Computed values

We ran r2SCAN on a Ga atom (bonded to 4 O; 3.27 Å from the defect) at interstitial H (charge -1; as a hydroxyl; nearest metals Ga at 2.5 Å, In at 2.7 Å, In at 3.0 Å, Ga at 3.1 Å and Zn at 3.1 Å) in amorphous multicomponent oxide with In, Ga and Zn cations in a mole ratio of 1:2:1 (remark: not checked against measurements; a learned potential made the glass; it may ionize in a larger cell; metals trap two of the electrons, and in HSE06 such forms are almost never as stable as charge +1; without the cell's charged background, about 0.2 eV higher per unit of positive charge; with the core hole its sign may differ) and found that its initial-state Ga 1s binding-energy shift (relative to its element's mean in the defect-free film) is -0.12 eV and its initial-state Ga 1s binding-energy shift (relative to the same atom without the defect) is 0.18 eV. We ran r2SCAN on a Ga atom (bonded to 5 O; 2.71 Å from the defect) at interstitial H (charge +1; as a hydroxyl; nearest metals Zn at 2.4 Å, Zn at 2.5 Å, In at 2.5 Å, Ga at 2.7 Å and In at 2.7 Å) in amorphous In-Ga-Zn oxide (In:Ga:Zn = 2:1:3) (remark: not checked against measurements; a learned potential made the glass; includes a lasting rearrangement of the glass; without the cell's charged background, about 0.2 eV higher per unit of positive charge; with the core hole its sign may differ) and found that its initial-state Ga 1s binding-energy shift (relative to its element's mean in the defect-free film) is 0.08 eV and its initial-state Ga 1s binding-energy shift (relative to the same atom without the defect) is 0.01 eV. When a Ga atom (bonded to 4 O; 3.62 Å from the defect) at interstitial H (charge +1; as a hydroxyl; nearest metals Ga at 2.4 Å, Ga at 2.5 Å, In at 3.0 Å, Ga at 3.2 Å and Ga at 3.3 Å) in amorphous In-Ga-O with In:Ga = 1:2 is calculated with r2SCAN (remark: not checked against measurements; a learned potential made the glass; includes a lasting rearrangement of the glass; without the cell's charged background, about 0.2 eV higher per unit of positive charge; with the core hole its sign may differ), the initial-state Ga 1s binding-energy shift (relative to its element's mean in the defect-free film) is -0.11 eV and the initial-state Ga 1s binding-energy shift (relative to the same atom without the defect) is 0.09 eV. We ran r2SCAN on a Ga atom (bonded to 4 O; 2.97 Å from the defect) at interstitial H (charge -1; as H on metal; nearest metals In at 1.8 Å, Zn at 2.0 Å, In at 2.6 Å, Ga at 3.0 Å and Ga at 3.2 Å) in amorphous multicomponent oxide with In, Ga and Zn cations in a mole ratio of 4:1:1 (remark: not checked against measurements; a learned potential made the glass; usually not the lowest form at this charge; without the cell's charged background, about 0.2 eV higher per unit of positive charge; with the core hole its sign may differ) and found that its initial-state Ga 1s binding-energy shift (relative to its element's mean in the defect-free film) is 0.03 eV and its initial-state Ga 1s binding-energy shift (relative to the same atom without the defect) is 0.04 eV. We ran r2SCAN on a Ga atom (neighbours O at 1.89, 1.90, 1.94, 2.03, 2.14 and 2.35 Å; nearest metal Ga at 2.84 Å; 2.49 Å from the defect) at interstitial H (charge +1; as a hydroxyl; nearest metals Ga at 2.3 Å, Ga at 2.5 Å, Ga at 2.5 Å, Ga at 2.7 Å and Ga at 3.2 Å) in amorphous In-Ga-O with In:Ga = 1:5 (remark: not checked against measurements; a learned potential made the glass; without the cell's charged background, about 0.2 eV higher per unit of positive charge; with the core hole its sign may differ) and found that its initial-state Ga 1s binding-energy shift (relative to its element's mean in the defect-free film) is 0.33 eV and its initial-state Ga 1s binding-energy shift (relative to the same atom without the defect) is 0.27 eV. When a Ga atom (bonded to 4 O and 1 H; to 5 O without the defect; 1.87 Å from the defect) at an O vacancy holding two H (charge 0; as two H on metals; the missing O was bonded to 3 In and 1 Ga; nearest metals In at 2.1 Å, Ga at 2.2 Å, In at 2.4 Å, In at 2.4 Å and Ga at 3.7 Å) in amorphous multicomponent oxide with In, Ga and Zn cations in a mole ratio of 3:2:1 is calculated with r2SCAN (remark: not checked against measurements; a learned potential made the glass; with the core hole its sign may differ), the initial-state Ga 1s binding-energy shift (relative to its element's mean in the defect-free film) is -0.16 eV and the initial-state Ga 1s binding-energy shift (relative to the same atom without the defect) is -0.14 eV. We ran r2SCAN on a Ga atom (bonded to 6 O; 3.80 Å from the defect) at an O vacancy with one H 2.4 Å away (charge -1; as H on metal; the missing O was bonded to 1 In, 1 Ga and 2 Zn; the metals nearest to the vacant site are Zn at 1.5 Å, Zn at 1.6 Å, In at 2.0 Å, Ga at 3.0 Å and Ga at 3.6 Å) in amorphous In-Ga-Zn oxide (In:Ga:Zn = 1:1:2) (remark: not checked against measurements; a learned potential made the glass; it may ionize in a larger cell; metals trap two of the electrons, and in HSE06 such forms are almost never as stable as charge +1; includes a lasting rearrangement of the glass; without the cell's charged background, about 0.2 eV higher per unit of positive charge; with the core hole its sign may differ) and found that its initial-state Ga 1s binding-energy shift (relative to its element's mean in the defect-free film) is -0.63 eV and its initial-state Ga 1s binding-energy shift (relative to the same atom without the defect) is 0.12 eV. When a Ga atom (bonded to 4 O; 3.86 Å from the defect) at an O vacancy holding one H (charge -1; as H on metal; the missing O was bonded to 1 Ga and 3 Zn; nearest metals Zn at 1.7 Å, Ga at 1.7 Å, Zn at 1.8 Å, Zn at 2.1 Å and Zn at 3.7 Å) in amorphous Ga-Zn oxide (Ga:Zn = 1:1) is calculated with r2SCAN (remark: not checked against measurements; a learned potential made the glass; it may ionize in a larger cell; metals trap two of the electrons; without the cell's charged background, about 0.2 eV higher per unit of positive charge; with the core hole its sign may differ), the initial-state Ga 1s binding-energy shift (relative to its element's mean in the defect-free film) is 0.19 eV and the initial-state Ga 1s binding-energy shift (relative to the same atom without the defect) is -0.04 eV. We ran r2SCAN on a Ga atom (neighbours O at 1.84, 1.88 and 1.98 Å; H at 1.61 and 1.78 Å; nearest metal Ga at 3.06 Å; 1.58 Å from the defect) at an O vacancy holding two H (charge 0; as two H on metals; the missing O was bonded to 3 Ga; nearest metals Ga at 1.6 Å, Ga at 2.0 Å, Ga at 2.1 Å, Ga at 3.0 Å and Ga at 3.6 Å) in amorphous Ga2O3 (remark: not checked against measurements; a learned potential made the glass; with the core hole its sign may differ) and found that its initial-state Ga 1s binding-energy shift (relative to its element's mean in the defect-free film) is 0.15 eV and its initial-state Ga 1s binding-energy shift (relative to the same atom without the defect) is 0.26 eV. We ran r2SCAN on a Ga atom (bonded to 4 O; 3.74 Å from the defect) at an O vacancy holding one H (charge +1; as H on metal; the missing O was bonded to 3 In and 1 Ga; nearest metals In at 2.1 Å, In at 2.1 Å, Ga at 2.4 Å, In at 2.6 Å and In at 3.6 Å) in amorphous In-Ga-O with In:Ga = 3:1 (remark: not checked against measurements; a learned potential made the glass; without the cell's charged background, about 0.2 eV higher per unit of positive charge; with the core hole its sign may differ) and found that its initial-state Ga 1s binding-energy shift (relative to its element's mean in the defect-free film) is 0.20 eV and its initial-state Ga 1s binding-energy shift (relative to the same atom without the defect) is 0.01 eV. We ran r2SCAN on a Ga atom (bonded to 5 O; to 4 O without the defect; 3.92 Å from the defect) at interstitial H (charge -1; as H on metal; nearest metals Zn at 1.6 Å, In at 1.9 Å, Zn at 2.5 Å, Ga at 3.5 Å and Ga at 3.5 Å) in InGaZnO4 (amorphous) (remark: not checked against measurements; a learned potential made the glass; usually not the lowest form at this charge; without the cell's charged background, about 0.2 eV higher per unit of positive charge; with the core hole its sign may differ) and found that its initial-state Ga 1s binding-energy shift (relative to its element's mean in the defect-free film) is -0.25 eV and its initial-state Ga 1s binding-energy shift (relative to the same atom without the defect) is -0.18 eV. When a Ga atom (bonded to 4 O; 3.60 Å from the defect) at an O vacancy with one H 2.3 Å away (charge -1; as H on metal; the missing O was bonded to 2 In and 1 Zn; the metals nearest to the vacant site are In at 1.6 Å, In at 1.8 Å, Zn at 2.3 Å, Zn at 2.8 Å and Zn at 3.3 Å) in amorphous multicomponent oxide with In, Ga and Zn cations in a mole ratio of 2:1:2 is calculated with r2SCAN (remark: not checked against measurements; a learned potential made the glass; metals trap two of the electrons, and in HSE06 such forms are almost never as stable as charge +1; without the cell's charged background, about 0.2 eV higher per unit of positive charge; with the core hole its sign may differ), the initial-state Ga 1s binding-energy shift (relative to its element's mean in the defect-free film) is 0.01 eV and the initial-state Ga 1s binding-energy shift (relative to the same atom without the defect) is -0.07 eV. When a Ga atom (bonded to 5 O; 2.97 Å from the defect) at interstitial H (charge -1; as H on metal; nearest metals Ga at 1.7 Å, Zn at 1.8 Å, Ga at 2.8 Å, Ga at 3.0 Å and Ga at 3.1 Å) in amorphous multicomponent oxide with In, Ga and Zn cations in a mole ratio of 1:4:1 is calculated with r2SCAN (remark: not checked against measurements; a learned potential made the glass; usually not the lowest form at this charge; without the cell's charged background, about 0.2 eV higher per unit of positive charge; with the core hole its sign may differ), the initial-state Ga 1s binding-energy shift (relative to its element's mean in the defect-free film) is -0.60 eV and the initial-state Ga 1s binding-energy shift (relative to the same atom without the defect) is -0.14 eV. We ran r2SCAN on a Ga atom (bonded to 4 O; 2.66 Å from the defect) at interstitial H (charge -1; as a hydroxyl; nearest metals Ga at 2.5 Å, Zn at 2.6 Å, Ga at 2.7 Å, Zn at 2.7 Å and Zn at 2.7 Å) in amorphous Ga-Zn oxide (Ga:Zn = 1:2) (remark: not checked against measurements; a learned potential made the glass; metals trap two of the electrons, and in HSE06 such forms are almost never as stable as charge +1; without the cell's charged background, about 0.2 eV higher per unit of positive charge; with the core hole its sign may differ) and found that its initial-state Ga 1s binding-energy shift (relative to its element's mean in the defect-free film) is 0.33 eV and its initial-state Ga 1s binding-energy shift (relative to the same atom without the defect) is -0.12 eV. We ran r2SCAN on a Ga atom (bonded to 4 O; 3.44 Å from the defect) at an O vacancy holding one H (charge +1; as H on metal; the missing O was bonded to 1 In and 2 Ga; nearest metals Ga at 1.9 Å, Ga at 1.9 Å, In at 2.4 Å, In at 3.4 Å and Ga at 3.5 Å) in amorphous In-Ga-O with In:Ga = 1:1 (remark: not checked against measurements; a learned potential made the glass; without the cell's charged background, about 0.2 eV higher per unit of positive charge; with the core hole its sign may differ) and found that its initial-state Ga 1s binding-energy shift (relative to its element's mean in the defect-free film) is 0.26 eV and its initial-state Ga 1s binding-energy shift (relative to the same atom without the defect) is 0.17 eV. When a Ga atom (bonded to 4 O; 2.43 Å from the defect) at interstitial H (charge -1; as a hydroxyl; nearest metals Zn at 2.4 Å, Ga at 2.4 Å, Ga at 2.4 Å, Zn at 2.5 Å and Ga at 2.6 Å) in amorphous Ga-Zn oxide (Ga:Zn = 2:1) is calculated with r2SCAN (remark: not checked against measurements; a learned potential made the glass; metals trap two of the electrons; includes a lasting rearrangement of the glass; without the cell's charged background, about 0.2 eV higher per unit of positive charge; with the core hole its sign may differ), the initial-state Ga 1s binding-energy shift (relative to its element's mean in the defect-free film) is 0.01 eV and the initial-state Ga 1s binding-energy shift (relative to the same atom without the defect) is 0.12 eV.